## LaScAl2O6 in Imm2
DFT (LDA) results
calculated smallest direct gap: 3.675 eV

## ordered W0.5Mo0.5Te2 in P-6m2
optB88-vdW results
bulk modulus: 37 GPa

## NaYZr2O6 in Amm2, under 3 GPa
DFT-PBE results
lattice constant a: 8.242 Å
lattice constant b: 5.705 Å
lattice constant c: 5.925 Å
density: 4.653 g/cm³
mean distance to the nearest neighbour: 2.085 Å
shortest distance from Na to its first shell of neighbours: 2.412 Å

## TiIrCo2Si4 in Pm, under 12 GPa
DFT-PBEsol results
volume: 11.7 Å³/atom